First-principles data

tellurobismuthite (bismuth telluride), hafnium at the bismuth position (HfBi) by r2SCAN+rVV10 → net atomic charge of Hf from Bader analysis, defect charge state +1 1.87 e
orthorhombic perovskite lead zirconate (No. 55), hafnium at the lead position (HfPb), 4-fold oxygen-coordinated 4g site, mean bond distance 2.50 Å by DFT (r2SCAN) → net atomic charge of Hf from Bader analysis, defect charge state +2 2.70 e, net atomic charge of Hf from Bader analysis, defect charge state 0 2.67 e, net atomic charge of Hf from Bader analysis, defect charge state -1 2.67 e